Computed values

Calculations on an O atom (neighbours Ga at 1.86 Å (which has 4 O), Ga at 1.91 Å (3 O), Zn at 1.99 Å (4 O); 2.02 Å from the defect) at an O vacancy (charge 0; the missing O was bonded to 1 Ga and 3 Zn; nearest metals Ga at 1.4 Å, Zn at 2.0 Å, Zn at 2.4 Å, Zn at 2.5 Å and Ga at 3.4 Å) in amorphous Ga-Zn mixed oxide with a molar Ga-to-Zn ratio of 1:2 (1 eV broadening, energy scale calibrated to ZnO's measured peak) with LAK with a full core hole on r2SCAN geometries (remark: not checked against measurements; a learned potential made the glass; includes a lasting rearrangement of the glass) yield an absolute height of the 1st of 2 peaks in the oxygen K-edge absorption spectrum of 1.13 Mb and an O K-edge absorption cross section at the 2nd of 2 peaks of 0.33 Mb.
With LAK with a full core hole on r2SCAN geometries, we obtain for an O atom (neighbours Ga at 1.89 Å (which has 4 O), Zn at 2.00 Å (2 O), Zn at 2.13 Å (4 O), In at 2.21 Å (5 O); 2.5 Å from the defect) at an O vacancy (charge 0; the missing O was bonded to 2 In and 1 Zn; nearest metals Zn at 1.6 Å, In at 1.9 Å, In at 2.5 Å, Ga at 3.0 Å and Ga at 3.5 Å) in low-density amorphous InGaZnO4 (4.75 g/cm³) (1 eV broadening, energy scale calibrated to ZnO's measured peak) (remark: not checked against measurements; a learned potential made the glass) an absolute height of the 1st of 3 peaks in the oxygen K-edge absorption spectrum of 0.73 Mb, an O K-edge absorption cross section at the 2nd of 3 peaks of 1.04 Mb and an O K-edge XANES intensity at the top of peak 3 of 3 (as a cross section) of 0.39 Mb.